crystal, symmetry, functional, remark, mixing energy relative to CdSnO3 and ZnSnO3 in the R-3c structure [meV/atom]
ordered Zn0.5Cd0.5SnO3, R32, LDA, doubtful: it includes the strain energy of another functional's geometry, 20.38